Computed values

Crystal & Symmetry & Case & Functional & Calculated bandgap energy [eV] & experiment \\
\hline
anti-rutile Ti₂N & - & ε = -4.5% along [001], all other strain components zero & DFT-PBEsol & 0.0 & - \\
tetragonal vanadium molybdenum silicide V₂MoSi₂ & P4/mbm & with the lattice vectors of Ta₂MoSi₂ & DFT-PBEsol & 0.0 & - \\
Na6H2ClF3 & Cm & - & DD-r²SCANH+SOC & 7.1 & - \\
orthorhombic magnesium cadmium mercury sulfide MgCdHgS₃ & Imm2 & - & DFT-PBEsol & 1.0 & - \\
tetragonal intermetallic Ti₂ZnGa & P4/mmm & ε_biax = +3.6% in the (001) plane, all other strains zero & hybrid DFT (HSE06) & 0.0 & - \\
Mg4Sc6HfZr & I4/mmm & -1% biaxial strain in the (001) plane & HLE17 & 0.0 & - \\
Ti6C3S2 & C2/m & -2% biaxial strain in the (100) plane & HSEsol & 0.0 & - \\
InCuS2 & R-3m & - & hybrid DFT (HSE06) & 2.2 & InCuS2 (chalcopyrite, I-42d): band gap 1.53 eV (300 K) \\